When an O atom (bonded to 1 In and 2 Ga at 1.89 to 2.18 Å) in amorphous In-Ga mixed oxide with a molar In-to-Ga ratio of 2:1 (quenched structure 1, no defects) is calculated with r²SCAN with semicore states (remark: such values missed their lab check; a learned potential made the glass), the quadrupole coupling C_Q of ¹⁷O is 5.82 MHz.

We ran r²SCAN+rVV10//rev-vdW-DF2 on the reaction Rh(C2H4)2(Cp)* → Rh(C2H4)2* + (Cp)* on Rh(111) precovered with 12.7 H per nm² (periodic surface cell of 1.57 square nanometres) (remark: the same calculation in rev-vdW-DF2 missed its lab check on clean surfaces' barriers; any barrier to entering the layer is left out; DFT didn't follow the whole path; the saddle is mainly another motion than the bond's breaking; the slab's lower magnetic state isn't used) and found that its energy of the transition state relative to the gas-phase reactant is -0.96 eV.

We ran ωB97M-V/C-PCM//B3LYP-D4 on the reaction Si(CH₃)₃(OSi(OH)₃) + HCl = SiCl(CH₃)₃ + Si(OH)₄ (aqueous, as written) (1 M undissociated species in pure water, implicit solvent only) (remark: checked against only a few measurements) and found that its Gibbs energy of reaction at 25 °C is -2.7 kJ/mol.

We ran PBEsol ΔSCF on r²SCAN+rVV10 geometries on a surface O atom (bonded to H and Si, and to Al of the adsorbate; level with the adsorbate-free surface's top heavy atom) beside intact adsorbed AlMe on α-cristobalite SiO₂(101) with 4.9 Q³ silanols/nm² (0.61 nm⁻² coverage) (remark: its lab check passed, but had no case like this) and found that its core-level O 1s binding energy (from the vacuum level of the adsorbate-free surface, calibrated to one measured line) is 538.99 eV and its core-level O 1s binding-energy shift (relative to the substrate's own line) is 1.05 eV.

We ran HSE06 on r²SCAN geometries on an O atom (bonded to 1 Ga and 3 Zn; to 2 Ga and 2 Zn without the defect; 3.35 Å from the defect) at interstitial H (charge +1; as a hydroxyl; nearest metals Zn at 2.4 Å, Ga at 2.4 Å, Ga at 2.5 Å, Ga at 2.5 Å and Zn at 2.6 Å) in amorphous multicomponent oxide with In, Ga and Zn cations in a mole ratio of 1:3:6 (remark: such values missed their lab check; a learned potential made the glass; includes a lasting rearrangement of the glass; the sign means little, as η is near 1) and found that its quadrupole coupling C_Q of ¹⁷O is -2.12 MHz.

We ran rev-vdW-DF2 on one fluorine atom incorporated on the tungsten sublattice of tetragonal WSi₂ at 3.1 Å below the silicon-terminated (112) face (F does not stay on-site when relaxed) and found that its height of F above the clean surface's top atoms is -2.65 Å, its displacement of F from the lattice site is 1.25 Å, its distance from F to the nearest Si is 1.82 Å, its Bader charge of F is -0.95 e and its largest displacement of a host atom is 0.33 Å.

We ran r²SCAN+rVV10//rev-vdW-DF2 on an adlayer of atomic O on Pt(111) (1.29 nm² cell) (remark: the surface itself rearranges; at best metastable in rev-vdW-DF2) and found that its mean formation energy per adsorbate (11.7 per nm², against O2(g)) is -0.85 eV.

When a polar o-phase (Pca21) HfO₂ (001) film with 6 layers of metal ions and vacuum on both sides (polar c axis, +3% in-plane biaxial strain, unpassivated, face labels refer to the polarization before relaxation) is calculated with HSE06 on r²SCAN+rVV10 geometries (remark: not checked against measurements; the film left that phase as it relaxed, and what it became depends on the search), the excess energy per surface area (mean of both faces, relative to the equally strained crystal) is 1.307 J/m², the energy relative to the bulk monoclinic (P21/c) phase without strain is 527.6 meV per cation and the vacuum level at the polarization's positive face minus that at its negative face is 0.00 eV.

When a supported W_2 cluster on 1L SnS₂ (1T polytype) (putative ground state, reactive adsorption included) is calculated with r²SCAN+rVV10 (remark: it reacts with the surface, and a lower structure may well be missing), the shortest W-W distance within the cluster is 2.83 Å, the shortest distance to a surface S atom is 2.11 Å, the net Bader charge on the cluster is 2.72 e, the net Hirshfeld spin moment on the cluster is 0.0 μB and the adhesion energy against the free cluster frozen in this shape (positive if bound) is 11.91 eV.

We ran rev-vdW-DF2 on Ni(CO)₃_ad on the mixed Ni–Si termination of NiSi(111) already covered by Si adatoms at an areal density of 5.2 nm⁻² (periodic surface cell of 1.16 square nanometres) and found that its net Bader charge on the adsorbate is -0.17 e, its work function change on adsorption is -0.06 eV and its highest harmonic wavenumber of the adsorbate is 2054 cm-1.

When H interstitial defect in amorphous Ga₂O₃ (E_F at the CBM, referenced to ½H₂) is calculated with HISS (remark: a learned potential made the glass; not checked against measurements), the standard deviation over sites of the formation energy (charge +1) is 0.23 eV, the standard deviation over sites of the formation energy (charge -1) is 0.39 eV and the standard deviation over sites of the formation energy (charge -1, counting only the hydride at -1) is 0.41 eV.

We ran rev-vdW-DF2 on iodine transfer from adsorbed SiHI to the Si-terminated TiSi(210) surface (b < c < a setting) to form adsorbed SiH (remark: the saddle has no imaginary mode on a rigid slab) and found that its Si-I distance in the transition state (breaking bond) is 3.14 Å, its net Bader charge on the adsorbate in the transition state is -0.61 e and its zero-point correction to the forward barrier is -0.01 eV.

We ran r²SCAN+rVV10 on HfCp(NMe2)3 adsorbed on bare monoclinic ZrO2(-111) (not dissociated, surface concentration 0.75E14 cm-2) and found that its shortest bond from adsorbate C to surface Zr is 2.88 Å, its shortest bond from adsorbate Hf to surface O is 2.17 Å, its shortest bond from adsorbate N to surface Zr is 2.33 Å, its shortest bond from adsorbate H to surface Zr is 2.34 Å, its largest change in Hf-N bond length on adsorption is 0.323 Å and its largest change in Hf-C bond length on adsorption is 0.061 Å.

We ran r²SCAN on Li on Ga's site in wurtzite GaN [P63mc] (charge 0, Cs but nearly C3v symmetry, local vibrational mode: the 5th highest of 5, in a phonon gap) (remark: its lab check passed, but had no case like this) and found that its harmonic wavenumber is 364 cm-1, its harmonic wavenumber (⁶Li in place of ⁷Li at the defect's Li) is 378 cm-1 and its harmonic wavenumber (¹⁵N in place of ¹⁴N at an N 1.99 Å from the defect's Li) is 362 cm-1.

We ran transition-state theory on r²SCAN+rVV10 on one H2O molecule in a-Si₄O₅N₂ (bottleneck of one supercell, Si6N3O3 ring, centered 1.77 Å from the nearest atom of the pristine host, shortest guest–host distance 1.87 Å for H···N) (remark: not checked against measurements; a learned potential made the glass; for the intact gas, which may also react with the glass; uncertain by an order of magnitude or more; a real film may be far more permeable) and found that its log10 of the permeability in mol/(m s Pa) (that cell's, dilute gas, 200 °C) is -20.9, its log10 of the permeability in mol/(m s Pa) (that cell's, dilute gas, 400 °C) is -19.3 and its log10 of the permeability in mol/(m s Pa) (that cell's, dilute gas, 900 °C) is -17.4.

When one CO2 molecule in amorphous silicon oxycarbide with 9% C and no H (modelled as Si42C10O64) (at one cell's bottleneck, in a ring of 6 Si, 2 C and 4 O atoms, centred 1.61 Å from the nearest atom of the undisturbed glass, closest contact O to O 2.32 Å) is calculated with r²SCAN+rVV10 (remark: not checked against measurements; the glass is a bond-switching model; for the intact gas, which may also react with the glass), the barrier to permeation (highest point of the easiest path through the glass, relative to the free gas) is 2.92 eV, the barrier to diffusion (highest point of the easiest path through the glass, relative to the lowest site) is 3.47 eV and the zero-point correction to the barrier to permeation is 0.06 eV.

When Cr on the Al site in α-Al₂O₃ (spin magnetic moments of 4 and 5 μB in charge states -1 and -2, respectively) is calculated with DD-r²SCAN, the mass-weighted displacement ΔQ between the charge states (-1/-2) is 3.32 amu^½ Å and the largest displacement of an atom between the charge states (-1/-2) is 0.40 Å.

When on Ru(0001), the step Ru(cyclo-C(CHCH₃)CHCHCHCH)(a) → Ru(a) + cyclo-C(CHCH₃)CHCHCHCH(a) is calculated with r²SCAN+rVV10//rev-vdW-DF2 (remark: the same calculation in rev-vdW-DF2 missed its lab check; the barrier may be too low, as DFT didn't follow the whole path), the activation barrier from the adsorbed reactant is 0.44 eV.

We ran HSE06 on Nb on the Si site in α-Si₃N₄ (Wyckoff position 6c, 4-fold coordinated by N, mean distance 1.74 Å, elemental reservoirs) (remark: a hybrid suits this metal reservoir poorly; not checked against measurements) and found that its formation energy with Fermi level in mid gap is 2.62 eV, its most stable charge with Fermi level in mid gap is 0.00 e, its formation energy with Fermi level at valence band top (charge +1) is -0.24 eV, its formation energy with Fermi level at valence band top (charge 0) is 2.62 eV, its formation energy with Fermi level at valence band top (charge -1) is 6.59 eV and its formation energy with Fermi level at valence band top (charge -3) is 17.59 eV.

We ran r²SCAN+rVV10 on (Mg, Hf)-codoped w-AlN with Mg on 16.7% and Hf on 16.7% of cation sites (zero pressure, one Al₃₂Mg₈Hf₈N₄₈ SQS, single-domain state) (remark: not checked against measurements) and found that its piezoelectric constant e33 is 2.37 C/m², its piezoelectric constant e31 is -0.68 C/m², its piezoelectric constant e15 is -0.28 C/m² and its piezoelectric constant e31,f of a clamped film is -1.93 C/m².

When NbCl₅(ads) on clean Co(0001) (not dissociated, surface concentration 1.19E14 cm-2) is calculated with rev-vdW-DF2 (remark: the same calculation in r2SCAN+rVV10 missed its lab check), the adsorption energy (negative if bound) is -3.20 eV.

When the band of the antisymmetric Si-Cl stretch of Cl bonded to Si (one mode per cell) at the reacting site after the step SiH2Cl2(g) → SiHCl2* + H* (at two bonded surface atoms (bare Si and bare Si)) on (110)-oriented silicon with hydrogen surface termination outside the reaction site (slab model with a cell area of 1.3 nm²) is calculated with PBEsol (remark: not checked against measurements; the product may have lower forms; rough, from few k-points), the infrared intensity (per cell, summed over both in-plane directions) is 130 km/mol.

When the V + Hf system (two neutral atoms in free space) (collision treated classically, repulsive wall only, lowest state found, as a function of relative translational energy) is calculated with scalar-relativistic CCSD(T) (remark: not checked against measurements; less sure, as one determinant describes the pair poorly), the momentum-transfer cross section (at 100 eV) is 3.91 Å², the momentum-transfer cross section (at 300 eV) is 2.54 Å², the momentum-transfer cross section (at 1000 eV) is 1.46 Å² and the momentum-transfer cross section (at 3000 eV) is 0.791 Å².

We ran optB88-vdW//rev-vdW-DF2 on Ta(CH₃)₂Cl* dissociation into Ta(CH₃)Cl* + CH₃* on the nitrogen-terminated (10-11) surface of ε-TaN (remark: this method puts whole depositions too far uphill) and found that its reaction energy (each species adsorbed separately) is -0.40 eV.

We ran B2GP-PLYP-D3(BJ)//ωB97X-D3(BJ) on the gas-phase electron–SbOCl collision process yielding the SbCl⁺ fragment ion, a neutral O atom and 2 free electrons (remark: not checked against measurements) and found that its thermochemical threshold energy at 0 K is 12.87 eV.

We ran CCSD(T)//ωB97X-D3(BJ) on the removal of one iodine atom from an isolated SiHBr₂I molecule to leave SiHBr₂ (remark: not checked against measurements) and found that its bond dissociation energy at 0 K is 3.02 eV.

We ran r²SCAN on an In atom (bonded to 6 O; 2.46 Å from the defect) at interstitial H (charge -1; as H on metal; nearest metals In at 1.8 Å, In at 2.2 Å, In at 2.5 Å, In at 3.0 Å and In at 3.1 Å) in amorphous In-Ga mixed oxide with a molar In-to-Ga ratio of 3:1 (remark: not checked against measurements; a learned potential made the glass; usually not the lowest form at this charge; without the cell's charged background, about 0.2 eV higher per unit of positive charge; with the core hole its sign may differ) and found that its initial-state In 1s binding-energy shift (relative to its element's mean in the defect-free film) is 0.03 eV and its initial-state In 1s binding-energy shift (relative to the same atom without the defect) is 0.05 eV.

We ran r²SCAN+rVV10 on a 3-atom Mo cluster on TiN(111) terminated by a complete O layer at the positions of the next N layer (adsorption only, no surface reaction) (remark: this method missed its lab check; an idealized termination) and found that its energy of the heaped or upright form less the flat-lying form is 0.15 eV.

We ran B3LYP-D4/C-PCM on TS3 of the aqueous Si(NH₂)F₂-NHSiH₃ + HF reaction (Si–N cleavage, cluster model of SiN_x) (3 further explicit waters, etchant at 1 mol/L, associative path; at this point: 3 H transfers) and found that its Si-N distance (bond to the leaving group) is 1.842 Å and its magnitude of the imaginary frequency is 699 cm-1.

We ran PBEsol on r²SCAN+rVV10 geometries on C-doped rutile TiO₂ (1 C replacing Ti in 8 formula units) (stress-free, space group Cm, the ideal rutile cell's axes a ≤ b) (remark: this method missed its lab check) and found that its optical permittivity along a is 5.91, its optical permittivity along b is 6.09 and its optical permittivity along c is 7.41.

When the surface reaction SiFI₃* → SiFI₂* + I* on the Ni-terminated δ-Ni₂Si(100) surface (axes b < a < c) is calculated with optB88-vdW//rev-vdW-DF2 (remark: not checked against measurements), the reaction energy (each species adsorbed separately) is -1.94 eV.

When a triply Ge-backbonded Ge dangling-bond defect with additional H close to where Al₂O₃ meets the (001) face of germanium (depth 0.5 Å in the Ge, lower (001) face against Al₂O₃, interface 2) is calculated with HISS (remark: one site in one model; a lower structure may be missing; not checked against measurements), the passivation reaction energy (negative if exothermic) exchanging atoms with H2 molecules (Fermi level at mid-gap of Ge) is -0.73 eV.